Ti2Mo (C2/m) by LDA -> volume 15.5 Å³/atom